With SevenNet-l3i5 (machine-learned potential), we obtain for a neutral lanthanum monovacancy (V_La) (site 4 of 5) in La₅YO₉ (P3m1) (45-site supercell, all Δμ = 0 relative to the elemental phases) a defect formation energy of 11.33 eV.